DFT results

Task: estimate the GGA-PBE result for O₂PbSTi (P4/mmm, tetragonal) (remark: doubtful: the gap is so narrow that the bands may be inverted).
Answer: electron effective mass 0.60 m0

Q: What does GGA-PBE give for Ba₂O₆PbZr (P4/mmm, tetragonal)?
A: The electron effective mass is 0.29 m0.

Q: What does r²SCAN give for H₂O₆TeZr (R3̄, rhombohedral)?
A: The electron effective mass is 1.03 m0.

Q: What does GGA-PBEsol give for AgAu3O2 (R-3m)?
A: The electron effective mass is 0.73 m0.

Q: What does r²SCAN give for δ-AlHO₂ (Pmn2₁, orthorhombic)?
A: The electron effective mass is 0.40 m0.

Task: estimate the GGA-PBE result for Sn2AlTaO6 (P4/mmm) (remark: doubtful).
Answer: electron effective mass 0.43 m0

Task: estimate the rVV10 result for BiNbO₆Sr₂ (Pmm2, orthorhombic) (remark: doubtful).
Answer: electron effective mass 1.67 m0

Q: What does GGA-PBE give for Sr2ZrTiO6 (P4/mbm) (remark: doubtful)?
A: The electron effective mass is 0.69 m0.

Task: estimate the GGA-PBE result for MgO₅Zr₂ (Cmcm, orthorhombic) ((001) in-plane biaxial strain of +1.5%, no out-of-plane cell relaxation).
Answer: electron effective mass 1.63 m0

Task: estimate the rev-vdW-DF2 result for thortveitite-type In2Ge2O7 (C2/m) (-2% uniaxial strain along [010]).
Answer: electron effective mass 0.24 m0

Q: What does GGA-PBE give for As₅O₉Rb₃ (P31m, trigonal)?
A: The electron effective mass is 0.65 m0.

Task: estimate the r²SCAN result for Ga₃InMg₂O₈ (R3̄m, rhombohedral) (under biaxial strain of +1.6% in the (0001) plane).
Answer: electron effective mass 0.29 m0

Task: estimate the LDA result for MoS₄W (Pm, monoclinic) ((001) in-plane biaxial strain of +2.25%, no out-of-plane cell relaxation).
Answer: electron effective mass 0.54 m0

Experimentally, unstrained C (diamond, Fd-3m) has an electron mass of 0.386 m_e (single crystal, conductivity, time-resolved cyclotron resonance).
Task: estimate the LDA (VWN) result for cubic diamond (carbon) (under biaxial strain of -2% in the (001) plane).
Answer: electron effective mass 0.40 m0

Q: What does GGA-PBE give for Li16Ta2N8O (R-3) (-0.75% biaxial strain in the (0001) plane)?
A: The electron effective mass is 0.80 m0.

Q: What does GGA-PBEsol give for CdIn₄MgO₈ (F4̄3m, cubic) (ε_[110] = -2%, uniaxial)?
A: The electron effective mass is 0.20 m0.

Task: estimate the GGA-PBE result for HfTi3O8 (Pm) (+2% biaxial strain in the (001) plane, other dimensions held).
Answer: electron effective mass 1.18 m0

In the lab, KCl (Fm-3m) shows an electron mass of 0.922 m_e (polaron mass, cyclotron resonance).
Task: estimate the SCAN result for rock salt muriate of potash.
Answer: electron effective mass 0.45 m0

Task: estimate the GLLB-SC result for BaBr₂F₂Mg (Cm, monoclinic).
Answer: electron effective mass 0.85 m0

Q: What does PBE+D3(BJ) give for Ga3LuO6 (Cm)?
A: The electron effective mass is 0.29 m0.

Q: What does LDA give for AsB₆N₅ (R32, rhombohedral) (remark: doubtful)?
A: The electron effective mass is 0.73 m0.

Q: What does revPBE give for Ga2Al2SnO8 (C2/m)?
A: The electron effective mass is 0.31 m0.

Experiment gives unstrained SiC (4H, P63mc) an electron mass of 0.36 m_e (300 K).
Task: estimate the TASK result for 4H-SiC (P63mc) (-3% biaxial strain in the (0001) plane).
Answer: electron effective mass 0.32 m0

Task: estimate the GGA-PBEsol result for lead metastannate (P4mm, tetragonal) (lattice parameters set to PbTiO₃ values).
Answer: electron effective mass 0.31 m0